PET-MAD-S 1.6 (machine-learned potential) predicts that Rh₂Zr₃Cd (space group #69) (remark: doubtful: it relaxed to a cell whose proportions differ from the given one's by over 8%) has a lowest zone-center optical phonon frequency (negative if imaginary) of -91.90 cm⁻¹.